Relaxed structures from a DFT study of these cases:
- the sublimation Ba2(C9H19N4)4(s) → Ba2(C9H19N4)4(g) (C9H19N4 has SMILES CC(=CC(C)=NN(C)C)[N-]N(C)C); molecular crystal
- the sublimation 1/2 Ba2(C9H19N4)4(s) → BaC18H38N8(g) (C9H19N4 has SMILES CC(=CC(C)=NN(C)C)[N-]N(C)C); molecular crystal
- gaseous Ba2(C9H19N4)4 in the saturated vapor over solid Ba2(C9H19N4)4 (C9H19N4 has SMILES CC(=CC(C)=NN(C)C)[N-]N(C)C); molecular crystal
- gaseous BaC18H38N8 in the saturated vapor over solid Ba2(C9H19N4)4 (C9H19N4 has SMILES CC(=CC(C)=NN(C)C)[N-]N(C)C); molecular crystal
- gaseous Ba2(C9H19N4)4 (C9H19N4 has SMILES CC(=CC(C)=NN(C)C)[N-]N(C)C)
- gaseous BaC18H38N8, the monomer of Ba2(C9H19N4)4 (C9H19N4 has SMILES CC(=CC(C)=NN(C)C)[N-]N(C)C)

They can include metastable forms, forms that only their symmetry keeps from distorting, and reference structures, such as a clean host or a free molecule. Many lattices were held, and may come from another functional.

The crystal (Ba2(C9H19N4)4), relaxed in rev-vdW-DF2 with the lattice free:
{"group": "P-1", "cell": {"a": 9.713, "b": 10.662, "c": 12.52, "alpha": 107.32, "beta": 109.28, "gamma": 90.48}, "sites": [["Ba", "2i", 0.0856, 0.1603, 0.6541], ["C", "2i", 0.0002, 0.8917, 0.69], ["C", "2i", 0.0427, 0.0976, 0.2021], ["C", "2i", 0.08, 0.7663, 0.0665], ["C", "2i", 0.1172, 0.5224, 0.6493], ["C", "2i", 0.1315, 0.3671, 0.0894], ["C", "2i", 0.1543, 0.906, 0.7139], ["C", "2i", 0.2388, 0.8664, 0.6388], ["C", "2i", 0.2421, 0.7688, 0.3455], ["C", "2i", 0.2819, 0.2239, 0.9265], ["C", "2i", 0.2866, 0.2823, 0.4274], ["C", "2i", 0.2885, 0.6316, 0.845], ["C", "2i", 0.3056, 0.6277, 0.4658], ["C", "2i", 0.3475, 0.1579, 0.0206], ["C", "2i", 0.3512, 0.1207, 0.5269], ["C", "2i", 0.3748, 0.3599, 0.8199], ["C", "2i", 0.3782, 0.2565, 0.8714], ["C", "2i", 0.4033, 0.8808, 0.7038], ["C", "2i", 0.4783, 0.5759, 0.1662], ["H", "2i", 0.0267, 0.5206, 0.6852], ["H", "2i", 0.0363, 0.9749, 0.878], ["H", "2i", 0.0407, 0.1928, 0.1843], ["H", "2i", 0.0695, 0.37, 0.1494], ["H", "2i", 0.0931, 0.4365, 0.568], ["H", "2i", 0.115, 0.4564, 0.0605], ["H", "2i", 0.1183, 0.8515, 0.1484], ["H", "2i", 0.1196, 0.676, 0.0878], ["H", "2i", 0.1203, 0.6137, 0.6256], ["H", "2i", 0.1286, 0.7839, 0.0035], ["H", "2i", 0.1405, 0.6997, 0.2853], ["H", "2i", 0.1546, 0.0701, 0.2156], ["H", "2i", 0.2001, 0.5627, 0.4134], ["H", "2i", 0.2067, 0.6249, 0.8881], ["H", "2i", 0.207, 0.3066, 0.353], ["H", "2i", 0.2197, 0.939, 0.809], ["H", "2i", 0.2258, 0.8708, 0.3447], ["H", "2i", 0.2489, 0.3705, 0.1398], ["H", "2i", 0.2626, 0.0939, 0.0266], ["H", "2i", 0.2816, 0.7232, 0.8209], ["H", "2i", 0.29, 0.3564, 0.5127], ["H", "2i", 0.3208, 0.0213, 0.5272], ["H", "2i", 0.328, 0.7377, 0.3072], ["H", "2i", 0.3423, 0.6213, 0.5569], ["H", "2i", 0.358, 0.1956, 0.6133], ["H", "2i", 0.3878, 0.5905, 0.4246], ["H", "2i", 0.3958, 0.2893, 0.4196], ["H", "2i", 0.3967, 0.6468, 0.1591], ["H", "2i", 0.3984, 0.6352, 0.9094], ["H", "2i", 0.3992, 0.2313, 0.11], ["H", "2i", 0.4328, 0.9528, 0.7938], ["H", "2i", 0.4348, 0.1005, 0.0006], ["H", "2i", 0.4355, 0.491, 0.0831], ["H", "2i", 0.4402, 0.786, 0.7139], ["H", "2i", 0.4619, 0.1252, 0.5214], ["H", "2i", 0.4645, 0.912, 0.6543], ["H", "2i", 0.4844, 0.2182, 0.8954], ["H", "2i", 0.4874, 0.5389, 0.2414], ["N", "2i", 0.0793, 0.2458, 0.9865], ["N", "2i", 0.0995, 0.1254, 0.4181], ["N", "2i", 0.1432, 0.2513, 0.8991], ["N", "2i", 0.1812, 0.8169, 0.5198], ["N", "2i", 0.2486, 0.3977, 0.764], ["N", "2i", 0.249, 0.1469, 0.423], ["N", "2i", 0.2588, 0.5179, 0.7366], ["N", "2i", 0.29, 0.7649, 0.4671]]}

A free molecule (2 Ba, 36 C, 76 H and 16 N atoms), relaxed in rev-vdW-DF2:
130
pbc="F F F"
H -3.485 1.427 -2.526
H -3.454 2.738 -1.293
H -2.945 3.062 -2.96
H 3.485 -1.427 2.526
H 3.454 -2.738 1.293
H 2.945 -3.062 2.96
H -1.887 -1.827 3.467
H -2.718 -2.374 4.952
H -1.815 -0.818 4.952
H -4.682 -1.245 5.721
H -5.377 0.105 4.788
H -3.851 0.355 5.695
H -3.627 4.942 3.974
H -2.216 5.722 4.733
H -2.665 4.035 5.182
H -0.375 3.377 4.648
H -0.01 5.068 4.158
H 0.273 3.739 3.008
H 1.887 1.827 -3.467
H 2.718 2.374 -4.952
H 1.815 0.818 -4.952
H 4.682 1.245 -5.721
H 5.377 -0.105 -4.788
H 3.851 -0.355 -5.695
H 0.375 -3.377 -4.648
H 0.01 -5.068 -4.158
H -0.273 -3.739 -3.008
H 3.627 -4.942 -3.974
H 2.216 -5.722 -4.733
H 2.665 -4.035 -5.182
H 3.592 0.42 -0.237
H 4.252 1.422 1.071
H 2.732 0.541 1.347
H 2.802 3.881 -1.202
H 4.306 3.286 -0.457
H 3.519 2.336 -1.762
H -3.592 -0.42 0.237
H -4.252 -1.422 -1.071
H -2.732 -0.541 -1.347
H -2.802 -3.881 1.202
H -4.306 -3.286 0.457
H -3.519 -2.336 1.762
H 0.443 -1.032 4.966
H 2.121 -0.551 5.395
H 1.832 -2.055 4.486
H -0.443 1.032 -4.966
H -2.121 0.551 -5.395
H -1.832 2.055 -4.486
H -5.517 -0.981 2.331
H -5.986 0.285 1.134
H -6.364 0.495 2.849
H -4.487 4.961 2.002
H -2.86 5.158 1.317
H -4.157 4.309 0.393
H 5.517 0.981 -2.331
H 5.986 -0.285 -1.134
H 6.364 -0.495 -2.849
H 4.487 -4.961 -2.002
H 2.86 -5.158 -1.317
H 4.157 -4.309 -0.393
H 1.064 4.969 -0.445
H 1.528 4.16 1.065
H -0.177 4.687 0.787
H -1.064 -4.969 0.445
H -1.528 -4.16 -1.065
H 0.177 -4.687 -0.787
H -1.567 3.659 -0.559
H 1.567 -3.659 0.559
H -4.869 2.233 0.895
H 4.869 -2.233 -0.895
H 1.326 1.68 2.641
H 1.806 1.58 4.345
H 0.133 1.159 3.917
H -1.326 -1.68 -2.641
H -1.806 -1.58 -4.345
H -0.133 -1.159 -3.917
C -1.517 1.93 -1.763
C 1.517 -1.93 1.763
N -3.686 -0.827 3.923
N -1.736 4.289 3.275
N 3.686 0.827 -3.923
N 1.736 -4.289 -3.275
N 2.577 2.281 0.168
N -2.577 -2.281 -0.168
N 1.653 -0.264 3.373
N -1.653 0.264 -3.373
N 0.903 -0.867 2.29
N -0.903 0.867 -2.29
N -3.311 0.281 3.099
N -2.213 3.035 2.764
N 3.311 -0.281 -3.099
N 2.213 -3.035 -2.764
C -2.935 2.304 -2.159
C 2.935 -2.304 2.159
C -2.46 -1.493 4.346
C -4.439 -0.374 5.095
C -2.611 4.769 4.349
C -0.393 4.1 3.802
C 2.46 1.493 -4.346
C 4.439 0.374 -5.095
C 0.393 -4.1 -3.802
C 2.611 -4.769 -4.349
C 3.31 1.098 0.601
C 3.335 2.979 -0.877
C -3.31 -1.098 -0.601
C -3.335 -2.979 0.877
C 1.498 -1.02 4.618
C -1.498 1.02 -4.618
C -5.608 0.1 2.151
C -3.714 4.469 1.387
C 5.608 -0.1 -2.151
C 3.714 -4.469 -1.387
C 0.722 4.256 0.324
C -0.722 -4.256 -0.324
C -0.93 2.809 -0.814
C 0.93 -2.809 0.814
C -4.089 2.017 1.629
C 4.089 -2.017 -1.629
C -4.274 0.791 2.335
C -3.283 3.141 1.976
C 4.274 -0.791 -2.335
C 3.283 -3.141 -1.976
C 0.39 2.914 -0.297
C -0.39 -2.914 0.297
N 1.263 1.902 -0.307
N -1.263 -1.902 0.307
C 1.193 1.098 3.569
C -1.193 -1.098 -3.569
Ba -1.255 0.787 1.431
Ba 1.255 -0.787 -1.431

A free molecule (1 Ba, 18 C, 38 H and 8 N atoms), relaxed in rev-vdW-DF2:
65
pbc="F F F"
H -0.563 4.407 0.808
H 2.961 4.19 0.734
H 2.015 4.448 -0.742
H 1.501 5.245 0.762
H -3.257 2.956 2.503
H -2.505 4.422 1.764
H -2.097 3.929 3.416
H 2.862 0.814 -1.334
H 4.449 1.59 -1.01
H 3.04 2.599 -1.424
H 3.282 0.753 2.33
H 4.639 0.605 1.173
H 3.111 -0.293 0.877
H 1.272 -1.427 1.928
H 1.625 -3.115 2.371
H -0.012 -2.683 1.769
H 1.9 -4.78 0.678
H 1.708 -4.358 -1.043
H 0.262 -4.424 0.013
H -2.623 -2.908 -3.689
H -4.323 -2.635 -3.22
H -3.123 -3.191 -1.993
H -3.687 -1.19 -0.572
H -4.902 -0.779 -1.832
H -3.671 0.425 -1.376
H -0.401 0.582 4.576
H -2.033 0.822 5.306
H -1.124 2.219 4.667
H 3.395 -2.116 -1.129
H 3.256 -1.416 -2.787
H 2.838 -3.111 -2.491
H -1.272 -1.673 -5.06
H -2.042 -0.14 -4.615
H -0.299 -0.194 -5.086
H 1.317 -0.799 -3.691
H -2.855 -0.544 2.035
H -2.963 -0.794 3.795
H -1.397 -1.064 2.959
C -0.269 3.379 1.03
C 1.105 3.116 0.718
C -1.206 2.703 1.863
N 3.063 1.831 0.545
N 1.551 -2.744 0.311
N -2.984 -1.142 -2.593
N -2.005 0.974 3.212
N 1.634 1.899 0.744
N -1.119 1.406 2.166
N 0.816 -1.896 -0.578
N -1.63 -1.01 -2.139
C 1.939 4.326 0.352
C -2.337 3.55 2.409
C 3.362 1.7 -0.88
C 3.544 0.656 1.267
C 1.078 -2.478 1.662
C 1.339 -4.152 -0.031
C -3.278 -2.547 -2.885
C -3.851 -0.651 -1.535
C -1.352 1.156 4.509
C 2.802 -2.098 -2.055
C -1.105 -0.711 -4.547
C 0.684 -1.028 -2.831
C 1.378 -1.676 -1.766
C -0.712 -0.925 -3.101
C -2.311 -0.429 2.987
Ba -0.419 0.424 -0.203

A free molecule (1 Ba, 18 C, 38 H and 8 N atoms), relaxed in rev-vdW-DF2:
65
pbc="F F F"
H -1.214 3.703 0.809
H 2.152 3.99 1.865
H 0.677 4.786 1.19
H 0.838 4.51 2.933
H -4.052 1.566 0.734
H -3.33 3.178 0.356
H -3.802 2.77 2.013
H 2.514 -0.333 2.968
H 3.958 0.688 3.295
H 3.343 0.55 1.63
H 1.277 2.837 4.471
H 2.826 2.06 4.894
H 1.333 1.063 4.714
H -2.943 -0.02 -0.92
H -3.97 -0.298 -2.347
H -2.401 0.559 -2.541
H -1.895 -2.909 -3.777
H -1.821 -1.185 -4.262
H -3.408 -1.979 -3.94
H 2.162 0.124 -4.521
H 3.171 -1.327 -4.225
H 3.962 0.245 -4.52
H 3.863 1.968 -2.864
H 3.13 1.648 -1.273
H 2.073 1.891 -2.714
H -2.576 -0.308 4.02
H -4.277 -0.631 3.516
H -3.634 1.032 3.472
H -2.171 -3.679 -1.077
H -0.66 -4.533 -0.576
H -1.116 -4.44 -2.285
H 3.689 -2.973 -2.683
H 4.304 -1.798 -1.509
H 3.558 -3.348 -0.957
H 1.372 -3.649 -0.801
H -2.423 -1.802 0.624
H -3.543 -2.253 1.933
H -1.804 -1.987 2.309
C -0.904 2.727 1.19
C 0.399 2.729 1.775
C -1.986 1.8 1.325
N 2.217 1.786 2.903
N -2.299 -1.553 -2.21
N 3.119 0.026 -2.609
N -2.974 -0.237 1.919
N 1.014 1.608 2.145
N -1.793 0.52 1.63
N -0.937 -1.447 -1.781
N 1.988 -0.589 -1.979
C 1.059 4.081 1.941
C -3.373 2.356 1.085
C 3.044 0.608 2.69
C 1.893 1.94 4.323
C -2.929 -0.256 -1.995
C -2.355 -1.924 -3.626
C 3.098 -0.246 -4.048
C 3.034 1.456 -2.354
C -3.383 -0.025 3.309
C -1.121 -3.883 -1.333
C 3.505 -2.531 -1.689
C 1.06 -2.674 -1.181
C -0.342 -2.591 -1.454
C 2.147 -1.865 -1.634
C -2.662 -1.642 1.686
Ba 0.318 0.108 0.018
